DFT results

| crystal | symmetry | system | functional | strain energy per atom [meV atom⁻¹] | half-trace of the in-plane stress tensor (compression negative) [GPa] |
|---|---|---|---|---|---|
| CaAl2C2 (calcium aluminum carbide) | P-3m1, #164 | biaxial ε∥ = -1.2%, (0001) plane | r2SCAN | 4.414 | -4.530 |